DFT results

HSE06-D3(BJ)//r2SCAN+rVV10 run on clean (001) surface of silicon with 2×1 periodicity, reaction Si2Cl6(g) → Si2Cl5* + Cl* (dissociative adsorption; the two halves go to the two atoms of one dimer) at whichever two nearby dimer atoms give the lowest path (bare Si and bare Si), periodic surface cell, 2.36 nm² (remark: r2SCAN+rVV10 missed its lab check on barriers; a lower path may exist) finished: activation barrier (from the adsorbed state) = 0.50 eV, transition-state energy (relative to the separated reactants) = -0.45 eV, reverse barrier = 2.46 eV, overall barrier (largest rise from any state to a later one) = 0.50 eV
HSE06-D3(BJ)//r2SCAN+rVV10 run on α-cristobalite SiO2(101) with 4.9 Q3 silanols (single Si-OH) per nm², reaction O-WF5* + BEt3 → O-WEtF4* + BEt2F (ligand swap with a co-reactant; following O-H* + WF6 → O-WF5* + HF; the grafted W is bonded to one O of the surface), periodic surface cell, 1.63 nm² (remark: not checked against measurements) finished: activation barrier (from the adsorbed state) = 1.44 eV, transition-state energy (relative to the separated reactants) = 0.85 eV, reverse barrier (from the adsorbed products) = 1.22 eV, overall barrier (largest rise from any state to a later one, desorption included) = 1.44 eV
ωB97M-V//r2SCAN+rVV10 run on Si0.5Ge0.5(100)-(2×1), with one H on each dimer atom, etch step (*Ge)2(*GeH)SiH + HCl(g) → (*Ge)2SiHCl + *GeH2 (HCl breaking the Si-Ge dimer bond), Si site with initial d(Si–H) = 1.49 Å and d(Si–Ge) = 2.38, 2.39, 2.44 Å, 1.22 nm² supercell (remark: r2SCAN+rVV10 missed its lab check on barriers; one random arrangement of the alloy) finished: activation barrier (from the adsorbed state) = 1.56 eV, transition-state energy (relative to the separated reactants) = 1.40 eV, reverse barrier = 2.32 eV, overall barrier (largest rise from any state to a later one) = 1.56 eV
HSE06-D3(BJ)//r2SCAN+rVV10 run on β-Si3N4(0001) with a mixed termination of 6.0 OH nm⁻² and 6.0 NH nm⁻², etch step (*N)SiF3 + HF(g) → *NH + SiF4(g) (HF breaking the last Si-N back bond; once the site has reacted with 2 HF), supercell cross-section 1.50 nm² (remark: r2SCAN+rVV10 missed its lab check on barriers; a higher saddle may lie on the way; the reference surface relaxed to a lower form; the surface is metastable, as it has a lower form) finished: activation barrier (from the adsorbed state) = 1.07 eV, transition-state energy (relative to the separated reactants) = 0.46 eV, reverse barrier (from the adsorbed products) = 1.40 eV